Calculations on an O atom (bonded to 2 In and 2 Zn at 1.95 to 2.35 Å) in amorphous multicomponent oxide with In, Ga and Zn cations in a mole ratio of 5:1:3 (defect-free, quenched sample 4) with LAK on r2SCAN geometries (remark: such values missed their lab check; a learned potential made the glass) yield an electric quadrupole coupling constant C_Q of the O-17 nucleus of 2.06 MHz.